Computed values

| formula | space group | theory | remark | bulk over shear modulus | longitudinal sound speed [km/s] | transverse sound speed [km/s] | mean sound speed [km/s] | Debye temperature [K] | minimum lattice thermal conductivity [W/(m K)] |
|---|---|---|---|---|---|---|---|---|---|
| LaNiAgSi$_{2}$ | P4/nmm | r²SCAN | metallic, and in good metals electrons carry most of the heat | 1.70 | 5.50 | 3.16 | 3.51 | 400 | 0.97 |
| C14H12N2O8 | P-1 | r²SCAN+rVV10 | - | 2.27 | 5.03 | 2.65 | 2.96 | 428 | 1.4 |
| Ca$_{2}$NCl | R$\bar{3}$m | r²SCAN | - | 1.49 | 6.58 | 3.91 | 4.33 | 484 | 1.1 |
| ordered MgSe$_{0.5}$S$_{0.5}$ | P3m1 | r²SCAN | - | 2.84 | 5.41 | 2.65 | 2.98 | 305 | 0.71 |
| PdBiSb | F$\bar{4}$3m | r²SCAN+rVV10 | metallic, and in good metals electrons carry most of the heat | 4.35 | 3.51 | 1.47 | 1.67 | 170 | 0.42 |
| Ni$_{2}$AuSn$_{2}$Sb$_{2}$ | R$\bar{3}$m | r²SCAN | metallic, and in good metals electrons carry most of the heat | 3.37 | 3.83 | 1.77 | 1.99 | 217 | 0.55 |
| NaMnGe$_{2}$O$_{6}$ | C2/c | r²SCAN+U | - | 1.95 | 5.85 | 3.23 | 3.60 | 473 | 1.3 |
| BaPdP | P213 | r²SCAN | metallic, and in good metals electrons carry most of the heat | 2.77 | 4.12 | 2.03 | 2.28 | 236 | 0.55 |
| CoFe(PO4)2 | P21/m | r²SCAN+U | - | 1.13 | 6.02 | 3.83 | 4.21 | 558 | 1.5 |
| Ca$_{2}$H$_{3}$Br | P$\bar{3}$m1 | r²SCAN | - | 1.54 | 5.27 | 3.11 | 3.45 | 416 | 1.1 |
| CaAg$_{2}$InS$_{4}$ | I$\bar{4}$2m | r²SCAN | metallic, and in good metals electrons carry most of the heat | 3.60 | 4.07 | 1.83 | 2.07 | 219 | 0.55 |
| Sc2FeAgC | P4/mmm | r²SCAN | metallic, and in good metals electrons carry most of the heat | 1.74 | 6.10 | 3.48 | 3.86 | 459 | 1.2 |
| Zr$_{6}$C$_{2}$ON$_{3}$ | C2/m | r²SCAN | metallic, and in good metals electrons carry most of the heat | 1.52 | 7.95 | 4.71 | 5.21 | 670 | 1.8 |
| La6AuTe5 | C2/m | r²SCAN+rVV10 | metallic, and in good metals electrons carry most of the heat | 2.07 | 3.70 | 2.00 | 2.24 | 207 | 0.41 |
| K$_{4}$Ru$_{2}$OCl$_{10}$ | I4/mmm | r²SCAN+rVV10 | - | 1.75 | 3.57 | 2.04 | 2.26 | 231 | 0.50 |
| V$_{2}$Te$_{3}$ | P$\bar{1}$ | r²SCAN | metallic, and in good metals electrons carry most of the heat | 1.59 | 3.80 | 2.23 | 2.47 | 250 | 0.53 |